Simulation summary

Task: estimate the PBE0-D3(BJ) result for gaseous TiCl3(StBu).
Answer: electric dipole moment 3.33 D, highest occupied molecular orbital (HOMO) energy -7.69 eV, calculated E_gap (HOMO-LUMO) 4.36 eV, ZPVE 336.6 kJ mol⁻¹, standard absolute molar entropy, 298 K 486 J/(mol K) and calculated harmonic wavenumber of the strongest IR absorption band 488 cm-1

Q: What does BEEF-vdW on rev-vdW-DF2 geometries give for an ordered monolayer of the amine C12H27N (R-NH2 → RNH2*, R = dodecyl) on pristine (110) facet of W (molecules packed at 3.54 per nm², 1 to a cell) (remark: this kind of calculation missed its lab check; such changes were mostly too negative)?
A: The work function shift ΔΦ on coating is -2.57 eV.

Q: What does optB88-vdW//r²SCAN+rVV10 give for the reaction O-H* + Ru(cymene)(chd) → O-Ru(chd)(cymene·H)* (Ru(cymene)(chd) = (1,3-cyclohexadiene)(p-cymene)ruthenium) on amorphous HfO2 with 6.7 OH per nm² (1.19 nm² cell) (remark: r2SCAN+rVV10 missed its lab check on barriers; a lower path may exist; one patch of a glass that a learned potential made)?
A: The activation energy E_a referenced to the adsorbed state is 1.53 eV and the TS energy relative to separated reactants is -0.07 eV.

Q: What does a mean-field microkinetic model on rev-vdW-DF2 (worse than guessing on published processes) give for thermal Rh ALD on Rh(111) with (ethylcyclopentadienyl)(1,5-cyclooctadiene)rhodium(I) as the precursor and H2O as the co-reactant (doses: 10 Pa for 2 s then 100 Pa for 10 s, with 5 s purges, cod: 1,5-cyclooctadiene) (remark: this model missed its lab check; the model has no sink for the precursor's carbon, so any that stays limits growth; rests on which adsorbates are assumed to crowd each other; the precursor may go on decomposing, so the real window may end far lower; the film may be impure)?
A: The low-temperature edge of the ALD window for temperatures scanned from 50 to 400 °C is 350 °C.